At the DFT-HSE06 level, monoclinic KLiRa7Ni7C16 in Pm, no. 6 shows a calculated smallest direct band-gap energy Eg,dir of 0.79 eV.